HfAuAgZn (space group F4̄3m, no. 216) by WC (remark: without LO-TO splitting) -> top zone-centre optical mode 152 cm⁻¹
CdHgZn₂Se₄ (space group P4̄2m, no. 111), [110]–[001] shear strain: +1.5% by DFT-HSE06 (remark: without LO-TO splitting) -> top zone-centre optical mode 196 cm⁻¹
AgBC₄N₄ (silver tetracyanoborate) (space group P4̄3m, no. 215), uniaxially strained by -3% along [001] by DFT-PBEsol (remark: without LO-TO splitting) -> top zone-centre optical mode 2270 cm⁻¹
Ca₅TeSe₄ (space group Immm, no. 71) by MACE-MPA-0 (machine-learned potential) (remark: without LO-TO splitting) -> top zone-centre optical mode 225 cm⁻¹